Simulation summary

## hydroxylated (101) face of α-cristobalite SiO<sub>2</sub> with 4.9 OH nm⁻² present as single silanols, band of the Hf-O stretch of OH bonded to Hf (mixed with the bend of OH bonded to Hf; the 2nd highest in wavenumber of 3 such; one mode per cell) at the reacting site before the step Hf-O-H* + ZnEt2 → Hf-O-ZnEt* + C2H6 (earlier: HfCl4 binds at O-H and loses Cl as HCl, then H2O replaces the grafted group's Cl with OH, releasing HCl (three times)), 1.6 nm² supercell
DFT (PBEsol) results
mean length of the stretching bonds: 1.993 Å

## clean (2 × 1) Si(001) surface, band of the Ge-B stretch of BH2 bonded to two Ge (the higher in wavenumber of 2 such; one mode per cell) at the reacting site after the step BH3(g) → BH2* + H* (at the two atoms of one dimer (bare Ge and bare Ge)), 2.4 nm² supercell
rev-vdW-DF2 results
remark: the product may have lower forms
mean length of the stretching bonds: 1.994 Å

## hydroxylated monoclinic HfO2(-111), with 2.3 terminal OH and 2.3 bridging OH per nm², band of the Hf-O stretch of OH bonded to two Hf (mixed with the antisymmetric Hf-O stretch of O bonded to four Hf; antisymmetric Hf-O stretch of O bonded to C and two Hf; one mode per cell) at the reacting site after the step O-H* + Hf(OMe)4 → O-Hf(OMe)3* + MeOH, 1.3 nm² cell
DFT (PBEsol) results
remark: the product may have lower forms
mean length of the stretching bonds: 2.097 Å

## β-Si<sub>3</sub>N<sub>4</sub>(0001) (NH<sub>2</sub>: 6.0 nm⁻², NH: 6.0 nm⁻²), band of the antisymmetric C-H stretch of CH3 bonded to N (the higher in wavenumber of 2 such; 2 modes per cell) at the reacting site after the step N-Hf(NH2)(NMe2)2* + NH3 → N-Hf(NH2)2(NMe2)* + HNMe2 (earlier: Hf(NMe2)4 binds at N-H and loses NMe2 as HNMe2, then NH3 replaces the grafted group's NMe2 with NH2, releasing HNMe2), 1.5 nm² supercell
DFT (PBEsol) results
remark: another conformer than in r2SCAN+rVV10; the product may have lower forms
mean length of the stretching bonds: 1.104 Å